TiMoN (space group P3m1) was studied in GGA-PBEsol, where its ΔE<sub>f</sub> equals -1.0 eV/atom.
Within GGA-PBEsol, ordered PdSe<sub>1.5</sub>S<sub>0.5</sub> (space group P2<sub>1</sub>, no. 4) (remark: doubtful: it includes the strain energy of another functional's geometry) is found to have a ΔE<sub>f</sub> of -0.3 eV/atom.
Within GGA-PBEsol, AlGaS3 (space group R32) is found to have a ΔE<sub>f</sub> of -0.8 eV/atom.
NbHf<sub>3</sub>O<sub>8</sub> (space group Cmmm, no. 65) was studied in GGA-PBEsol (remark: doubtful: it includes the strain energy of another functional's geometry), where its ΔE<sub>f</sub> equals -3.3 eV/atom.
Sc2AgGeN4 (space group P-6m2) was studied in GGA-PBEsol, where its ΔE<sub>f</sub> equals -0.6 eV/atom.
Within GGA-PBEsol, Au3AgSn4 (space group Pmma) is found to have a ΔE<sub>f</sub> of -0.2 eV/atom.
ZnSn5O6 (space group P4mm) was studied in rev-vdW-DF2, where its ΔE<sub>f</sub> equals -1.4 eV/atom.
CuIr (space group Cmmm, no. 65) was studied in DFT-LDA, where its ΔE<sub>f</sub> equals 0.2 eV/atom.
ordered Si<sub>0.5</sub>Ge<sub>0.5</sub> (space group P6<sub>3</sub>/mmc, no. 194) was studied in GGA-PBEsol, where its ΔE<sub>f</sub> equals 0.3 eV/atom.
ZrGeO<sub>4</sub> (space group Cmmm, no. 65) was studied in GGA-PBEsol, where its ΔE<sub>f</sub> equals -2.6 eV/atom.
MnZrO3 (space group R-3) was studied in GGA-PBEsol, where its ΔE<sub>f</sub> equals -2.6 eV/atom.
Within MACE-MPA-0 (machine-learned potential), GaZnScC<sub>2</sub> (space group P-4m2, no. 115) is found to have a ΔE<sub>f</sub> of 0.4 eV/atom.
MoVSe<sub>3</sub>Te (space group P3m1, no. 156) was studied in MACE-MPA-0 (machine-learned potential) (remark: doubtful: it includes the strain energy of another functional's geometry), where its ΔE<sub>f</sub> equals -0.6 eV/atom.
Within PBE+D3, SnGeSb<sub>4</sub>Se<sub>8</sub> (space group P1, no. 1) (remark: doubtful: it includes the strain energy of another functional's geometry) is found to have a ΔE<sub>f</sub> of -0.2 eV/atom.
Within GGA-PBEsol, Ca5CdO6 (space group Cm) is found to have a ΔE<sub>f</sub> of -2.6 eV/atom.
Within GGA-PBE, Zn<sub>3</sub>Mg<sub>4</sub>O<sub>7</sub> (space group R-3m, no. 166) (R-3m configuration, 14% heteroatomic pairs) is found to have a ΔE<sub>f</sub> of -2.1 eV/atom.